Computed values

Co₂Fe [P6̄m2, No. 187] was studied in WC, where its DOS within ~0.4 eV of EF equals 1.306 states/eV per atom, its electron spin polarization in an energy window around EF equals -39.04 % and its maximum local spin moment equals 2.325 μB.